Calculated properties

Calculations on TiCoPtAl (space group No. 119) with rev-vdW-DF2 yield a density of states within about 0.2 eV of the Fermi level of 0.531 states/eV per atom and a mean Fermi velocity of 2.213 10⁵ m/s.
With BEEF-vdW, we obtain for Be4FeSn (space group F-43m) an energy of formation of 0.05 eV/atom.
With DFT-r2SCAN, we obtain for Sr₂SnI₆ (space group No. 166) (remark: doubtful: it includes the strain energy of another functional's geometry) an energy of formation of -1.63 eV/atom.
Calculations on TaNb₃P₄ (space group No. 11) (P = 3 GPa) with WC yield a density of states within about 0.4 eV of the Fermi level of 0.575 states/eV per atom.
Calculations on Fe2Al3Ga (space group C2) (on the lattice of Ru2Al3Ga) with DFT-PBEsol (remark: doubtful: the gap is so narrow that the bands may be crossed or inverted) yield a theoretical band gap of 0.11 eV.
Calculations on CdHg5SSe5 (space group P3m1) with CAM-B3LYP yield a theoretical smallest direct gap of 2.421 eV.
With PET-OMat-S (machine-learned potential), we obtain for IrRuRh₄Ni₂Al₈ (space group No. 44) a volume of 13.2 Å³/atom.
Calculations on Ir₄Mn (space group No. 12) (P = 2 GPa) with rMS-RPBEl yield a net moment of 0.00 μB/atom.